DFT results

PBEsol predicts that Cd2Zn6S7Se [Cm] has a lattice parameter along the a axis of 26.55 Å, a b-axis length of 3.881 Å, a lattice parameter c of 6.723 Å, a D_calc of 4.561 g/cm³, a mean nearest-neighbour (NN) spacing of 2.352 Å and a β (conventional cell) of 104.7 deg.
PBEsol predicts that AlAg₂Pt₂As [P4mm] has a lattice parameter along the a axis of 3.983 Å, a lattice parameter c of 6.375 Å, a D_calc of 11.62 g/cm³, a mean nearest-neighbour (NN) spacing of 2.550 Å, a shortest center-to-vertex distance in the Pt coordination polyhedron of 2.531 Å and a longest Pt bond length in the first coordination shell of 3.026 Å.
rev-vdW-DF2 predicts that Ge2Bi2Te5 [R3m] has a lattice parameter along the a axis of 4.284 Å, a lattice parameter c of 54.07 Å, a D_calc of 6.963 g/cm³, a mean nearest-neighbour (NN) spacing of 2.982 Å, a shortest center-to-vertex distance in the Ge coordination polyhedron of 2.838 Å and a longest Ge bond length in the first coordination shell of 2.847 Å. When Ge2Bi2Te5 (trigonal, P-3m1) is measured, the density is 7.28 g/cm³ (87 K, calculated from lattice parameters).
PBE predicts that TaSi5C6 [P3m1] (+1% biaxial strain in the (0001) plane) has a lattice parameter along the a axis of 3.170 Å, a lattice parameter c of 15.69 Å, a D_calc of 4.786 g/cm³, a mean nearest-neighbour (NN) spacing of 1.928 Å, a shortest center-to-vertex distance in the Si coordination polyhedron of 1.901 Å and a longest Si bond length in the first coordination shell of 1.933 Å.
PBEsol gives TaScO₄ [Cmmm] (-1% (100) biaxial strain) a lattice parameter along the a axis of 6.684 Å, a b-axis length of 6.783 Å, a lattice parameter c of 3.081 Å, a D_calc of 6.892 g/cm³, a mean nearest-neighbour (NN) spacing of 1.992 Å and a shortest center-to-vertex distance in the Ta coordination polyhedron of 1.959 Å.
PBEsol predicts that HfZrTiN3 [Imm2] (+1.5% biaxial strain in the (001) plane) has a lattice parameter along the a axis of 3.181 Å, a b-axis length of 4.506 Å, a lattice parameter c of 9.308 Å, a D_calc of 8.952 g/cm³, a mean nearest-neighbour (NN) spacing of 2.198 Å and a shortest center-to-vertex distance in the Zr coordination polyhedron of 2.240 Å.
PBEsol gives Al₄GaAs₃Sb₂ [R3m] a lattice parameter along the a axis of 4.154 Å, a lattice parameter c of 50.97 Å, a D_calc of 4.225 g/cm³ and a mean nearest-neighbour (NN) spacing of 2.510 Å.
PBE gives In₁₅Fe₇Ti₆Er₂ [C2] a lattice parameter along the a axis of 13.06 Å, a b-axis length of 13.23 Å, a lattice parameter c of 9.223 Å and a β (conventional cell) of 134.5 deg.